According to PET-OMat-S (machine-learned potential), trigonal OsV2 (space group P-3m1) has an energy of formation of -0.37 eV/atom.

According to hybrid DFT (HSE06), rhombohedral IrNi3Ta2 (space group R-3m) has an energy of formation of -0.28 eV/atom.